First-principles data

Σ11 CSL boundary in Cu with a (113) boundary plane
functional: r2SCAN (VASP, on a learned potential's structure, cutoff ev: 450, mesh ang: 45)
boundary energy: 0.36 J/m²

Ru (10-15) grain boundary (structure 2)
functional: r2SCAN
boundary energy: 1.896 J/m²
excess volume: 0.268 Å

a Σ13(510) grain boundary in Mo
functional: LDA (Quantum ESPRESSO, on a learned potential's structure, mesh ang: 45)
boundary energy: 1.931 J/m²